DFT results

LDA on r2SCAN+rVV10 geometries predicts that a short-circuited Ta(110)/HfO₂(001)/Ta(110) capacitor with a polar Pca2_1 film (8 cation planes thick, bcc Ta strained to fit the film, abrupt single-domain model, polarization counted from cubic fluorite) (remark: not checked against measurements) has an electric field across the film thickness (negative when opposing the polarisation) of 2.6 MV/cm.
r²SCAN gives a Ga atom (bonded to 4 O; 3.55 Å from the defect) at an O vacancy holding two H (charge +2; as one H on metal and a hydroxyl; the missing O was bonded to 2 In, 1 Ga and 1 Zn; nearest metals In at 2.0 Å, Zn at 2.1 Å, Ga at 2.3 Å, In at 2.8 Å and Zn at 3.2 Å) in InGaZnO₄ (amorphous) (remark: not checked against measurements; a learned potential made the glass; without the cell's charged background, about 0.2 eV higher per unit of positive charge; with the core hole its sign may differ) an initial-state Ga 1s core-level binding energy shift relative to the Ga average in the defect-free film of -0.02 eV and an initial-state Ga 1s core-level shift (CLS) from the same atom's binding energy in the pristine structure of 0.07 eV.
a mean-field microkinetic model on optB88-vdW//rev-vdW-DF2 (worse than guessing on published processes) gives three-step thermal ALD of NiAl on the Al/Ni-terminated (110) surface of NiAl with Ni(PF₃)₄, Al(N(CH₃)₂)3 and H₂ dosed in that order (doses: 10 Pa for 2 s then 100 Pa for 10 s then 100 Pa for 10 s, with 5 s purges) (remark: this model missed its lab check; no growth of NiAl, with solid AlN favoured; that may be false, as this functional puts deposition too far uphill) a net areal density of Al atoms added per cycle at 200 °C of 0.96 atoms/nm² and a net areal density of Ni atoms added per cycle at 200 °C of 0.00 atoms/nm².
r²SCAN predicts that an In atom (bonded to 5 O and 1 H; to 5 O without the defect; 2.02 Å from the defect) at an O vacancy holding two H (charge 0; as two H on metals; the missing O was bonded to 3 In; nearest metals In at 2.0 Å, In at 2.4 Å, In at 2.5 Å, In at 2.6 Å and In at 3.1 Å) in amorphous oxide with a metal composition of In:Ga:Zn = 5:1:6 (remark: not checked against measurements; a learned potential made the glass; includes a lasting rearrangement of the glass; with the core hole its sign may differ) has an initial-state In 1s core-level binding energy shift relative to the In average in the defect-free film of -0.17 eV and an initial-state In 1s core-level shift (CLS) from the same atom's binding energy in the pristine structure of -0.27 eV.